Computed values

DFT-HSE06 predicts that a neutral sulfur vacancy (V$_{\mathrm{S}}$) (site 2 of 3) in Ge$_{8}$S$_{3}$Se$_{4}$Te (Pm) (32-atom cell, from the pure elements) (remark: doubtful: it includes the strain energy of another functional's geometry) has a formation enthalpy of 2.21 eV.

TASK predicts that the (110) facet of Sc$_{4}$SbBi$_{3}$ (P2/c) (10.6 Å film) has an ionization potential (IP) of 3.99 eV.

DFT-r2SCAN gives a neutral strontium-on-calcium antisite (Sr$_{\mathrm{Ca}}$) in PtCaSr (F$\bar{4}$3m) (48-atom cell) a mean outward relaxation of the nearest neighbours around the defect of 0.059 Å and a largest host-atom relaxation distance of 0.059 Å.

rev-vdW-DF2 predicts that a (001) film of Ir2Ni (about 12 Å thick ({110} on the underlying cubic axes), with Pd for the outermost Ir) has a work function of 4.30 eV.

DFT-r2SCAN predicts that a neutral tantalum-on-antimony antisite (Ta$_{\mathrm{Sb}}$) in Pd$_{9}$TaSb$_{2}$ (P4/mmm) (24-atom cell) has a mean outward relaxation of the nearest neighbours around the defect of -0.061 Å and a largest host-atom relaxation distance of 0.122 Å.

SevenNet-l3i5 (machine-learned potential) gives the (010) surface of TiIr (Cmcm) (4.1 Å film) (remark: doubtful: the cells may differ in a second way, such as a distortion that only some of them made, so their differences needn't come from the stated change) a surface energy of 1.69 J/m^2.

MS2 gives a nanosheet of Mo$_{2}$Nb$_{2}$O$_{11}$ (R$\bar{3}$m) (2 layers) an ionization potential (IP) of 8.89 eV.

HISS gives a platinum dopant on a silver site (Pt$_{\mathrm{Ag}}$) (site 2 of 8) in In$_{5}$CuAg$_{8}$ (P3m1) (4.17% Pt) (remark: doubtful: the cells may differ in a second way, such as a distortion that only some of them made, so their differences needn't come from the stated change) an average DOS within approximately ±0.4 eV of the Fermi level of 0.251 states/eV per atom.

DFT-HSE06 predicts that a palladium dopant on a platinum site (Pd$_{\mathrm{Pt}}$) (next to 2 Ga, 8 Pt and 2 Y) in GaPt$_{6}$Y (P4/mmm) (1 in 24) has an energy of substitution of 0.01 eV.

DFT-PBEsol gives a gallium dopant on an indium site (Ga$_{\mathrm{In}}$) in InNi$_{4}$Pd (F$\bar{4}$3m) (1 in 4) an energy of substitution of 0.13 eV.

PBEsol+DMFT predicts that a (001)-cut slab of Ni$_{6}$PdFe$_{2}$ (about 7 Å thick (on the ordered crystal's own axes), with Pt for the outermost Ni) has a computed bandgap of 0.00 eV.

r²SCAN+D3(BJ) gives a sheet of GaAlSe3 (C2/m) (2 layers) a cleaving energy of 0.30 J/m^2.

TASK gives the (100) surface of WCrB (Immm) (4.6 Å film) an average DOS within approximately ±0.2 eV of the Fermi level of 0.930 states/eV per atom.

DFT-r2SCAN predicts that BiGa$_{4}$Sb$_{3}$ (P$\bar{4}$3m) has an average DOS within approximately ±0.4 eV of the Fermi level of 0.037 states/eV per atom and an energy of mixing ΔE$_{mix}$ (reference states: GaSb and GaBi, both in space group F$\bar{4}$3m) of 5.355 meV per atom.

DFT-PBEsol gives the (001) facet of Ti$_{4}$MgN$_{5}$ (Immm) (22.4 Å film) a work function of 3.34 eV.

r²SCAN+SOC predicts that a neutral copper vacancy (V$_{\mathrm{Cu}}$) (next to 9 Al and 3 Mo) in Al$_{8}$Cu$_{2}$MoW (P312) (36-atom cell) has an average DOS within approximately ±0.4 eV of the Fermi level of 0.542 states/eV per atom.

DFT-PBEsol predicts that neutral interstitial oxygen (O$_{\mathrm{i}}$) in PtCa$_{6}$O$_{8}$ (Fm$\bar{3}$m) (30-atom cell) has a threshold energy for strong absorption (10 per micrometer) of 3.143 eV, an optical reflectance for 589 nm light of 15.16 %, a n(589 nm) of 2.275, a 589 nm extinction coefficient of 0.026, a n(193 nm) of 1.399 and a 193 nm extinction coefficient of 0.877.

r²SCAN+rVV10 gives the (11$\bar{2}$0) facet of AlCu$_{5}$Co (R3m) (6.4 Å film) (remark: doubtful: it includes the strain energy of another functional's geometry) a surface energy of 1.88 J/m^2.

DFT-PBEsol predicts that the (010) facet of Ru$_{2}$GdB$_{2}$ (Fddd) (6.7 Å film) has a magnetic moment of 1.41 μB per atom.

DFT-r2SCAN gives the (100) surface of In5P2As3 (C2) (19.0 Å film) a surface energy of 0.93 J/m^2.

DFT-r2SCAN predicts that a (100)-cut slab of RhTiSi (about 12 Å thick, with Hf for the outermost Ti) has a computed bandgap of 0.00 eV.

DFT-PBEsol predicts that LaZn2GeC (Cmcm) has a volume of 17.0 Å³/atom.

DFT-r2SCAN predicts that a neutral carbon-on-nitrogen antisite (C$_{\mathrm{N}}$) (site 2 of 3) in Hf$_{6}$CN$_{5}$ (R$\bar{3}$) (48-atom cell) has a mean outward relaxation of the nearest neighbours around the defect of -0.004 Å and a largest host-atom relaxation distance of 0.028 Å.

DFT-PBEsol gives InCd$_{2}$CuS$_{4}$ (Fmm2) a threshold energy for strong absorption (10 per micrometer) of 1.923 eV, an optical reflectance for 589 nm light of 29.51 %, a n(589 nm) of 3.153, a 589 nm extinction coefficient of 0.804, a n(193 nm) of 2.136 and a 193 nm extinction coefficient of 1.994.